DFT results

Within GGA-PBE, a two-dimensional structure of ordered W0.5Mo0.5Se1.5Te0.5 (uniaxially strained by +1.5% along a shortest lattice vector) is found to have an E_strain of 2.270 meV/atom and a σ2D (uniaxial, tensile positive) of 1.434 N/m.